Calculated properties

## underdense amorphous InGaZnO4 of density 5.24 g/cm³, H atom (neighbours Zn at 1.75 Å (which has 2 O), In at 1.90 Å (3 O); nearest O at 2.53 and 2.93 Å) at an O vacancy holding one H (charge 0; as H on metal; the missing O was bonded to 2 In, 1 Ga and 1 Zn; nearest metals Zn at 1.7 Å, Ga at 1.9 Å, In at 2.3 Å, In at 2.6 Å and In at 3.9 Å)
LAK on r2SCAN geometries results
remark: a learned potential made the glass; this form is never the stable one in HSE06
net s spin on the atom (in its PAW sphere): 0.029 electrons

## initially clean beta-Si3N4(10-10) after adsorption of 1.5 × 10¹⁴ HBr molecules/cm², in-plane supercell area: 1.32 nm2
r2SCAN+rVV10 results
remark: a rebuilt layer, which a real surface needn't reach; from a provisional projection
mean ICOHP of the intact back bonds to Si before the modification (surface N bonded to 1 H of the added atoms): -10.63 eV
mean ICOHP of the intact back bonds to Si after the modification (surface N bonded to 1 H of the added atoms): -8.65 eV

## Pt(CH3)2(CO)2 adsorbed on Si-terminated PtSi(011) (axes b < a < c) with 5.7 Cl per nm² adsorbed beforehand, periodic surface cell of 1.58 square nanometres
r2SCAN+rVV10//rev-vdW-DF2 results
remark: the same calculation in rev-vdW-DF2 missed its lab check on clean surfaces; the surface itself rearranges; it may split as it lands; it binds differently on the clean surface
change in adsorption energy from the clean surface (positive if weaker): 1.18 eV

## amorphous oxide of In and Ga in the atomic ratio 3:1, Ga atom (bonded to 4 O; to 5 O without the defect; 2.38 Å from the defect) at an O vacancy holding one H (charge +1; as H on metal; the missing O was bonded to 2 In and 2 Ga; nearest metals Ga at 1.9 Å, In at 2.3 Å, Ga at 2.4 Å, In at 2.5 Å and Ga at 3.4 Å)
HSE06 on r2SCAN geometries results
remark: such values missed their lab check; a learned potential made the glass; the structure isn't a minimum in HSE06; includes a lasting rearrangement of the glass
quadrupole coupling C_Q of ⁷¹Ga: 17.3 MHz

## H/Si0.5Ge0.5(100)-(2×1) with 1 H on every dimer atom, reaction Si-H* + Si2Cl6 → Si-Si(SiCl3)Cl2* + HCl (ligand exchange on a hydrogen-ended surface; SiCl3 = trichlorosilyl), 1.22 nm² simulation cell
RPBE//r2SCAN+rVV10 results
remark: not checked against measurements; one random arrangement of the alloy
activation barrier (from the adsorbed state): 2.11 eV
transition-state energy (relative to the separated reactants): 2.69 eV
reverse barrier (from the adsorbed products): 1.00 eV
overall barrier (largest rise from any state to a later one, desorption included): 2.69 eV

## Mg_i in a-SiCN:H ([H] = 21 at.%), most stable site in each amorphous cell, cell-averaged
PBEsol on r2SCAN geometries results
remark: not checked against measurements; the glass is a bond-switching model; the guest binds to a flaw of the glass in some cells; a charge between them is left out, as it didn't stay on the guest
transition level above valence band (+2/0): 0.94 eV

## gaseous Al2Me6, name: trimethylaluminium dimer
binary-encounter-Bethe (BEB) theory on G0W0 levels//ωB97X-D3(BJ) results
remark: not checked against measurements
electron energy at the peak of the ionization cross section: 67 eV

## Ru (P63/mmc), ordered substitutional alloy with Cr occupying 1/16 of the Ru sites, P-6m2 Ru15Cr cell, zero net charge, [0001] tensile loading, transverse and shear stresses relaxed
GGA-PBEsol results
true tensile stress (at 1% tensile strain): 5.85 GPa
true tensile stress (at 2.5% tensile strain): 14.1 GPa
true tensile stress (at 5% tensile strain): 26.3 GPa
true tensile stress (at 7.5% tensile strain): 36.5 GPa
true tensile stress (at 8.8% tensile strain): 40.8 GPa
true tensile stress (at 10% tensile strain): 44.5 GPa